DFT results

Q: What does r²SCAN give for Cu1 Ge1 In1 Se1 Te3 (P1, no. 1)?
A: The lowest optical phonon at the zone centre (negative if imaginary) is 57.15 cm⁻¹.

Task: estimate the PBEsol result for Mg2 S1 Te4 Zn3 (R3m, no. 160).
Answer: lowest optical phonon at the zone centre (negative if imaginary) 22.23 cm⁻¹

Task: estimate the PBEsol result for Ag2ZnSnS4 (Pc) (-0.75% biaxial strain in the (001) plane).
Answer: lowest optical phonon at the zone centre (negative if imaginary) 33.99 cm⁻¹

Q: What does r²SCAN give for Sc2InYN4 (P2/m)?
A: The lowest optical phonon at the zone centre (negative if imaginary) is 117.2 cm⁻¹, the mean lattice thermal conductivity at 300 K is 9.751 W/(m K) and the mean lattice thermal conductivity at 300 K with a single isotope of each element is 9.755 W/(m K).

Q: What does MACE-MPA-0 (machine-learned potential) give for Ag4 Ca1 Sb2 (R-3m, no. 166)?
A: The lowest optical phonon at the zone centre (negative if imaginary) is 41.74 cm⁻¹.

Task: estimate the PET-MAD-S 1.6 (machine-learned potential) result for MgZn3Se2STe (Cm).
Answer: lowest optical phonon at the zone centre (negative if imaginary) 69.78 cm⁻¹

Q: What does HSE12s give for As2 In4 N1 P1 (P-42m, no. 111)?
A: The lowest optical phonon at the zone centre (negative if imaginary) is 66.93 cm⁻¹.

Task: estimate the MACE-MPA-0 (machine-learned potential) result for Ag2 Ge1 Te4 Zn1 (I-4, no. 82) ([100], [001] shear strain component = +3.6%).
Answer: lowest optical phonon at the zone centre (negative if imaginary) 30.61 cm⁻¹

Q: What does HSE06 give for Rh1 Si1 Ti1 (P6_3/mmc, no. 194)?
A: The lowest optical phonon at the zone centre (negative if imaginary) is 128.1 cm⁻¹.

Task: estimate the PET-OMAD-S (machine-learned potential) result for As3 In5 P2 (Cm, no. 8) (at p = 3 GPa).
Answer: lowest optical phonon at the zone centre (negative if imaginary) 44.36 cm⁻¹

Q: What does HSE06+D3(BJ) give for Cl2 Se2 Th1 (C2/m, no. 12) (+1.5% biaxial strain parallel to (001))?
A: The lowest optical phonon at the zone centre (negative if imaginary) is 35.76 cm⁻¹.

Task: estimate the PET-MAD-S 1.6 (machine-learned potential) result for C3 Mo2 Nb3 Ta1 (P3m1, no. 156).
Answer: lowest optical phonon at the zone centre (negative if imaginary) 39.27 cm⁻¹